DFT results

Ag2AlBSe4 (I-4, no. 82), at 300 K by DFT-r2SCAN => frequency below which heat is carried (50%) 37 cm-1, frequency below which heat is carried (90%) 140 cm-1